DFT results

According to r²SCAN+D3(BJ), ordered TiMo₀.₅W₀.₅S₄ (Pm, no. 6) has a volume of 18.3 Å³/atom. According to GGA-PBE, the (112̄0) surface of TiTaSi₂ (P6̄m2, no. 187) (d_slab = 7.3 Å) has a theoretical band gap of 0.00 eV. According to GGA-PBE, the (112̄0) surface of HfMg (P6̄m2, no. 187) (d_slab = 6.1 Å) has a work function of 3.45 eV. At the PET-OMAD-S (machine-learned potential) level, Nb₂W₂Al₁₁Zn (Cm, no. 8) (dopants far apart) shows an interaction energy of the pair (negative for attraction) of 0.115 eV. According to GGA-PBE, the (010) surface of Sc₄AlInN₆ (C2/m, no. 12) (d_slab = 9.4 Å) has a theoretical smallest direct gap of 0.960 eV. At the GGA-PBEsol level, ordered ZnS₀.₅Se₀.₅ (P4̄m2, no. 115) (with -0.8% equibiaxial strain applied parallel to (001)) shows a lattice constant a of 3.857 Å and a lattice constant c of 5.551 Å. According to GGA-PBE, Zr2Ag (I4/mmm) has a density of states within about 0.2 eV of the Fermi level of 0.635 states/eV per atom and a mean Fermi velocity of 4.226 10⁵ m/s. According to DFT-LDA, a sheet of In₆Se₅S (Cm, no. 8) (2 ML) has a theoretical smallest direct gap of 0.987 eV.